At the r2SCAN level, ScNbCo$_{2}$Sb$_{2}$ (space group Pmn2$_{1}$) shows an average electron effective mass of 1.42 m_e.
According to PBEsol, InGa$_{4}$P$_{4}$As (space group Cm) has an average electron effective mass of 0.08 m_e.
According to r2SCAN, Fr3CsH4O4 (space group P1) has an average electron effective mass of 0.31 m_e.
At the PBEsol level, In$_{2}$Cu$_{2}$Hf$_{2}$SeS$_{5}$ (space group Pm) (remark: doubtful: the gap is so narrow that the bands may be inverted) shows an average electron effective mass of 0.63 m_e.
At the SCAN level, a 2D sheet of Bi$_{2}$Sb$_{2}$STe$_{5}$ (space group Cm) (1 layer) shows an average electron effective mass of 0.11 m_e.
According to HISS, a 2D sheet of Sn$_{2}$ZrF$_{8}$ (space group C2/m) (2 layers) has an average electron effective mass of 2.01 m_e.
At the r2SCAN level, Sr$_{6}$TiMnSn$_{2}$O$_{14}$ (space group Amm2) shows an average electron effective mass of 0.50 m_e.
According to TASK, Nb2Sn3S6Se4 (space group Cm) (remark: doubtful: the gap is so narrow that the bands may be inverted) has an average electron effective mass of 0.54 m_e.
According to r2SCAN, Cu$_{2}$ZrS$_{3}$ (space group C2/m) has an average electron effective mass of 0.82 m_e.
At the LAK level, Cu$_{3}$ScIn$_{2}$O$_{6}$ (space group C2/m) shows an average electron effective mass of 0.62 m_e.
According to AM05, PbSbO$_{2}$I (space group Cmcm) has an average electron effective mass of 0.38 m_e.
At the MGGAC level, PoHgSe$_{2}$ (space group C2/m) (remark: doubtful) shows an average electron effective mass of 0.41 m_e.